Computed values

Q³ α-cristobalite SiO2(101) surface (4.9 SiOH nm⁻²), band of the antisymmetric Si-O stretch of O bonded to two Si (one mode per cell) at the reacting site before the step O-SiMe3* + Sn(NMe2)4 → O-Sn(NMe2)3* + SiMe3(NMe2) (earlier: SiMe3(NMe2) binds at O-H and loses NMe2 as HNMe2), 1.6 nm² cell; rev-vdW-DF2 (remark: not checked against measurements); IR intensity per cell from the dynamic dipole normal to the surface 350 km/mol
otherwise clean Si(111)-2×2 with adatoms, band of the bend of SiH bonded to four Si (mixed with the bend of GeH bonded to three Si; 2 modes per cell) at the reacting site before the step H* + H* → H2(g) (at an adatom and the nearest rest atom (Si-H and Ge-H)), 1.5 nm² cell; PBEsol (remark: not checked against measurements); IR intensity per cell from the dynamic dipole normal to the surface 0.0 km/mol